HSE06-D3(BJ)//r2SCAN+rVV10 run on Si(100)-(2×1), with one Cl on each dimer atom, etch step (*Si)2(*SiCl)SiCl + Cl(g) → (*Si)(*SiCl)SiCl2 + *Si• (Cl• breaking the Si-Si back bond; biaxially strained by +2%), 1.23 nm² cell (remark: this method missed its lab check on barriers; a barrierless path may exist; semilocal DFT tends to lower or remove radicals' barriers; the saddle may be that of another motion) finished: barrier height measured from the adsorbed state = 0.05 eV, Ea,rev = 1.32 eV
PBEsol run on hydroxylated α-Al2O3(0001), with 15.3 bridging OH per nm², band of the symmetric Hf-O stretch of OH bonded to Hf (mixed with the bend of OH bonded to Hf; antisymmetric Al-O stretch of OH bonded to two Al; one mode per cell) at the reacting site after the step O-H* + O-Hf(OH)3* → (O)2Hf(OH)2* + H2O (earlier: HfCl4 binds at O-H and loses Cl as HCl, then H2O replaces the grafted group's Cl with OH, releasing HCl (three times)), 1.4 nm² cell (remark: the product may have lower forms) finished: average length of the stretching bonds = 1.994 Å
r²SCAN run on amorphous ternary oxide containing indium and gallium in a mole ratio of 2 to 1, In atom (bonded to 6 O at 2.08 to 2.41 Å), quenched structure 8, no defects (remark: such values missed their lab check, which had only other elements; a learned potential made the glass) finished: ¹¹⁵In quadrupolar coupling constant C_Q = 310 MHz, electric field gradient asymmetry parameter = 0.34
rev-vdW-DF2 run on reaction Ni(tmeda)Cl* + AlH(CH3)2Cl* → Ni(tmeda)(CH3)Cl* + AlH(CH3)Cl* on Al-terminated NiAl(100), tmeda: tetramethylethylenediamine (remark: this method missed its lab check; a bond is so stretched that an adsorbate may be little more than its pieces; only an estimate, as no saddle converged) finished: transition-state energy relative to the separately adsorbed reactants = 0.90 eV
r2SCAN+rVV10 with PBEsol's Born charges and ε∞ run on Ruddlesden-Popper-type Sr4Ti3O10 with zirconium substituting for 2 of the titanium atoms in 2 formula units, lowest-energy arrangement found, stress-free relaxation, SG P21/c, a ≤ b per the ideal Ruddlesden-Popper cell, single domain at 0 K with strain fixed (remark: this method missed its lab check; the Ruddlesden-Popper cell can't hold tilts that may lower it; functionals disagree over twofold along one direction) finished: smallest eigenvalue of the static dielectric tensor = 27.4, intermediate principal static relative permittivity = 166, max. principal static k-value = 223
HSE06 run on tungsten trioxide (WO3) (space group P21/c, no. 14), Ru at the W position finished: classical NMP barrier (e⁻ capture, initial charge state 0) = 0.16 eV
ωB97M-V/C-PCM//B3LYP-D4 run on Sn(CH3)2(OH)-OSn(OH)2CH3 cluster (model of a Sn-oxo resist) undergoing Sn-O bond cleavage by HF2⁻ in aqueous solution, pathway with the entering group first bound to the metal, at 1 M etchant with 3 more explicit waters (remark: this method missed its lab check; includes the metal's uptake of water; the metal may hold too few waters; forms with a further bridge, which can be much lower, were left out) finished: G_rel of the reactant complex (RC) at 25 °C, with the infinitely separated reactants set to zero = -5.2 kJ/mol, free energy of TS1 (Sn–F formation with H transfer) relative to the isolated reactants at 25 °C = 9.5 kJ/mol, G(first intermediate) − G(separated reactants) at 25 °C (intermediate with the bond intact and a new non-water group on the metal) = -31.4 kJ/mol, Gibbs energy of the 2nd intermediate with respect to the infinitely separated reactants at 25 °C (bond retained, new group other than water coordinated to the metal) = -46.7 kJ/mol, Gibbs free energy of TS3 (2 H transfers) relative to the separated reactants at 25 °C = -2.7 kJ/mol, ΔG(separated reactants → Int3, 25 °C) with the bond unbroken and a new metal-bound group other than H₂O = -51.1 kJ/mol
PBEsol run on isolated N adatom on Mo(100) (remark: probably depends on the cell's size) finished: nearest-neighbour distance to Mo at the saddle point for the most facile hop = 1.87 Å, adatom z coordinate at the saddle point of the easiest hop, with the clean surface's topmost atom at z = 0 = 1.21 Å, Bader charge at the saddle point of the lowest-barrier hop = -1.09 e, abs(ms) of the adatom from Hirshfeld partitioning, saddle point of the lowest-barrier hop = 0.00 Bohr magnetons
r²SCAN run on Ga2O3 in the amorphous phase, O atom (bonded to 3 Ga; 2.83 Å from the defect) at an O vacancy holding two H (charge 0; as two H on metals; the missing O was bonded to 3 Ga; nearest metals Ga at 1.9 Å, Ga at 2.2 Å, Ga at 2.6 Å, Ga at 2.7 Å and Ga at 2.9 Å) (remark: not checked against measurements; a learned potential made the glass; with the core hole its sign may differ) finished: initial-state oxygen 1s core-electron binding energy minus its mean value in the film without defects = -0.15 eV, ΔEB(O 1s, initial state) with respect to the same site in the defect-free cell = -0.16 eV
r²SCAN run on silicon carbide (SiC) (space group F-43m, no. 216), under (001)[100] shear, all other stress components relaxed finished: true (Cauchy) shear stress when sheared by 1.4% = 3.69 GPa, true (Cauchy) shear stress when sheared by 3.5% = 9.17 GPa, true (Cauchy) shear stress when sheared by 7% = 18.2 GPa, true (Cauchy) shear stress when sheared by 10.5% = 26.9 GPa, true (Cauchy) shear stress when sheared by 14% = 35.1 GPa, true (Cauchy) shear stress when sheared by 17.5% = 42.7 GPa
LAK on r2SCAN geometries run on amorphous In-Ga-Zn oxide (In:Ga:Zn = 1:2:1), Ga atom (bonded to 5 O; 3.38 Å from the defect) at interstitial H (charge -1; as H on metal; nearest metals Zn at 1.7 Å, Ga at 1.9 Å, Zn at 2.4 Å, Ga at 2.5 Å and In at 3.4 Å) (remark: such values missed their lab check; a learned potential made the glass; usually not the lowest form at this charge) finished: gallium-71 quadrupolar coupling C_Q = 17.3 MHz
HSE06 run on orthorhombic antimony selenide, Bi at the Sb position, 4c site, 6-fold coordinated by selenium, average site–Se distance 2.95 Å (remark: spin-orbit coupling matters here, and is left out; a charge may not be stable) finished: transition level ε(+2/0) measured from the VBM = 0.16 eV, transition level ε(+2/0) measured down from the CBM = 1.28 eV
r2SCAN ΔSCF on r2SCAN+rVV10 geometries run on pristine NiSi(010) in the Pnma setting with b as the smallest lattice parameter, F atom (bonded to Ta, and to Si of the surface) of intact adsorbed TaF5, coverage 0.89 × 10¹⁴ cm⁻² (remark: its lab check passed, but had no case like this; the thin slab distorts; the surface is metastable, as it has a lower form; partly dissociated, with a bond stretched by over 18%; at best metastable, as a reacted form is lower) finished: EB(F 1s) (EF = 0, calibrated to one experimental line) = 686.11 eV
rev-vdW-DF2 run on bare Ag(111) surface, ordered monolayer of the carboxylic acid C12H22O2 (R-COOH → RCOO* + ½ H2, R = undec-10-enyl), molecules packed at 4.63 per nm², 1 to a cell (remark: this kind of calculation missed its lab check; such tilts were far too large) finished: chain tilt angle from the surface normal = 36 °
r2SCAN+rVV10 on rescaled r2SCAN geometries run on PtAl2 (space group Fm-3m), B trapped at a vacancy of Pt, B next to 8 Al, including the vacancy's formation, B taken from α-rhombohedral B, removed Pt referred to the pure element (remark: not checked against measurements) finished: dissolution energy neglecting zero-point vibrations = 2.64 eV
r2SCAN + Kubo-Greenwood on PBEsol geometries run on iron disilicide (FeSi2) (space group P4/mmm, no. 123), random distribution of silicon vacancies, defect site fraction 6.2/100 overall, 9% on Si sites, FM initial guess, static ions, mean over x, y and z, σ = σ_↑ + σ_↓ (remark: spin mixing could raise it; the host has few or slow carriers, so it may be off severalfold; some moments ended antiparallel, which may not be the lowest order; not fully relaxed; this functional tends to overestimate metals' moments) finished: electrical resistivity in the T → 0 limit = 161 μΩ cm, specific residual resistivity of the defects ρ0/c = 26 μΩ cm per % of sites
ωB97M-V/SMD//B3LYP-D4 run on the aqueous cleavage of the Si-O bond of Si(OH)3-OGe(OH)3 (a cluster model of SiGe's oxide) by HF with H3PO4, 3 further explicit waters, etchant at 1 mol/L, its parts already together, associative path (remark: this method missed its lab check) finished: in vacuo electronic energy contribution to the free energy of activation at 25 °C = -91.7 kJ/mol, implicit solvation contribution to the free energy barrier at 25 °C = 68.4 kJ/mol, ZPE contribution to ΔG‡ at 25 °C = 14.9 kJ/mol, thermal enthalpy correction to ΔG‡ (excluding ZPE) at 25 °C = -8.3 kJ/mol, -TΔS term in the Gibbs free energy barrier at 25 °C = 76.3 kJ/mol
r2SCAN-D4//ωB97X-D3(BJ) run on reactant complex of the gas-phase abstraction Cu(P(CH3)3)(acac) + CH3 → Cu(CH3C(O)CHC(CH2)O)(P(CH3)3) + CH4, doublet; acac: acetylacetonate (remark: not checked against measurements) finished: 298 K enthalpy referenced to the isolated reactants = -65.7 kJ/mol
RPBE at r2SCAN's lattice run on monoclinic HfO2 (space group P21/c), Nb on Hf's site next to Si on Hf's site, charge 0, C1 symmetry, local vibrational mode: the highest of 2, mainly a stretch of O-Si (remark: its lab check passed, but had no case like this) finished: wave number within the harmonic approximation = 925 1/cm
r2SCAN+rVV10 run on CaMgSi2O6 glass, reaction Ca-O + H2 → Ca-H + H-O of one molecule with one Ca-O bond, calcium–oxygen bond of 2.36 Å taken as representative, attacked calcium with 6 O neighbours, leaving oxygen bonded to 1 Si, 1 Mg and 1 Ca at 104° and 129° to the bond (remark: this method missed its lab check on reaction energies; a learned potential made the glass; other bonds change too; the search is unsure in glasses with a metal; the attacked bond doesn't fully break) finished: Gibbs free energy of reaction at 25 °C with each gas at 1 bar = 2.80 eV, Gibbs free energy of reaction at 400 °C with each gas at 1 bar = 3.31 eV, Gibbs free energy of reaction at 900 °C with each gas at 1 bar = 3.99 eV
ωB97X-D3(BJ) run on activated complex through which VCl4 and Al(C2H5)3 exchange ligands in the gas phase to form V(C2H5)Cl3 and Al(C2H5)2Cl, reaction path with spin multiplicity 2 finished: breaking V–Cl bond length = 2.18 Å, Mayer bond order for the V-Cl bond being cleaved = 1.00, breaking Al–C bond length = 1.98 Å, Mayer bond order for the Al-C bond being cleaved = 0.97, incipient V–C bond distance = 3.24 Å, Mayer's bond order for the nascent vanadium-carbon bond = 0.08
r2SCAN+rVV10 run on anion-doped polar o-HfO2 with 3.12% of the anion sites occupied by N and 1.56% of the O sites vacant as charge compensation, (111) thin film, ε_biaxial = -2%, Hf32O61N2 supercell, coherent switching by interchange of the polar and spacer layers finished: VTS per cation = 32.89 Å³, calculated band gap (at the transition state) = 3.83 eV
r2SCAN+rVV10//rev-vdW-DF2 run on the reaction TiF4* + Si* → TiF3* + SiF* on Si/Ti-terminated C54-TiSi2(131) (axes a < b < c) (remark: the same calculation in rev-vdW-DF2 missed its lab check) finished: transition-state energy relative to the separately adsorbed reactants = 1.10 eV
PBEsol + non-self-consistent spin-orbit coupling on rescaled r2SCAN geometries run on ditungsten nitride (W2N) (space group I41/amd, no. 141), substrate-free layer, 0.75 nm thick, parallel to the (101) plane, 12 atomic layers thick, W termination on both surfaces, each cut 0.94 Å above the underlying N/W plane, T = 300 K, I ∥ [010] (remark: not checked against measurements; functionals differ widely on its moments) finished: ballistic-limit G/W (chemical potential shift Δμ = -0.2 eV) = 4.50 G₀/nm, ballistic-limit G/W (chemical potential shift Δμ = -0.1 eV) = 4.46 G₀/nm, ballistic-limit G/W (chemical potential shift Δμ = +0.1 eV) = 5.21 G₀/nm, ballistic-limit G/W (chemical potential shift Δμ = +0.2 eV) = 3.02 G₀/nm
ωB97M-V//ωB97X-D3(BJ) run on the gas-phase dissociative ionization e⁻ + Zr(OMe)4(SMe2) → Zr(OMe)4 + Me2S⁺ + 2 e⁻ (remark: not checked against measurements) finished: thermochemical threshold at 0 K = 8.95 eV
PBEsol on rescaled r2SCAN geometries run on Mo3Al (space group Pm-3n, no. 223), free-standing wire, 0.81 nm across and running along [110],, 24 atoms per unit cell, composition Al6Mo18 (remark: not checked against measurements) finished: energy per atom relative to the bulk crystal at 0 K = 1.469 eV/atom, energy relative to bulk, normalised to the nominal surface area (T = 0 K) = 3.19 J/m²
r2SCAN ΔSCF on r2SCAN+rVV10 geometries run on (101)-oriented α-cristobalite SiO2 with a single-silanol surface concentration of 4.9 × 10¹⁴ cm⁻², Fe atom (in CHFeO2; bonded to 2 O, and to 2 O of the surface) of the adsorbed product of the step O-Fe(C5H5)* + HCOOH → O-Fe(O2CH)* + CpH (earlier: FeCp2 binds at O-H and loses Cp as CpH), coverage 0.61 × 10¹⁴ cm⁻² (remark: not checked against measurements; the product may have lower forms; about the mean of a spin-split line; functionals disagree widely; less sure for a transition metal in a compound) finished: initial-state part of the Fe 2p3/2 shift (relative to Fe bonded to 10 C in gaseous FeCp2) = 1.49 eV
ωB97X-D3(BJ) run on transition state of the gas-phase protolysis Ni(Me-amd)2 + HCOOH → Ni(Me-amd)(HCOO) + HMe-amd, singlet path; HMe-amd: N,N'-dimethylacetamidine, Me-amd: N,N'-dimethylacetamidinate (remark: spin-contaminated) finished: incipient H–N bond distance = 1.07 Å, Mayer's bond order for the nascent hydrogen-nitrogen bond = 0.77
ωB97X-D3(BJ) run on activated complex of the gas-phase reaction MoOCl4 + SiH3OSiOSiH3 ⟶ MoO(SiCl(OSiH3)2)Cl3, singlet path; second reactant: a molecular model of a twofold Si, which is a silylene; surface modeled: silica finished: breaking Mo–Cl bond length = 2.39 Å, Mayer bond order for the Mo-Cl bond being cleaved = 0.88, incipient Mo–Si bond distance = 2.76 Å, Mayer's bond order for the nascent molybdenum-silicon bond = 0.56, incipient Si–Cl bond distance = 2.88 Å, Mayer's bond order for the nascent silicon-chlorine bond = 0.17
HSE06 on r2SCAN geometries run on amorphous In-Ga-Zn-O (In:Ga:Zn = 4:2:3), Zn atom (bonded to 4 O; 3.45 Å from the defect) at an O vacancy (charge 0; the missing O was bonded to 1 In, 1 Ga and 2 Zn; nearest metals Ga at 1.5 Å, Zn at 1.7 Å, Zn at 2.1 Å, In at 2.4 Å and Zn at 3.4 Å) (remark: such values missed their lab check; a learned potential made the glass) finished: ⁶⁷Zn NMR quadrupolar coupling parameter C_Q = 7.2 MHz
optB86b-vdW on r2SCAN geometries run on MoC (space group P-6m2), interstitial Cd (remark: not checked against measurements; it pushes an atom of C off its site) finished: heat of solution of Cd from bulk cadmium = 11.92 eV
ωB97X-D3(BJ) run on gas-phase protolysis MoH2(EtCp)2 + CH3OH → MoH2(CH3O)(EtCp) + EtCpH, EtCpH: 1-ethylcyclopentadiene finished: entropy change from separated reactants to the transition state on the singlet potential energy surface at 298 K and 1 bar = -180.7 J/(mol K), ZPVE term in the enthalpy barrier for the singlet channel with respect to infinitely separated reactants = -7.0 kJ/mol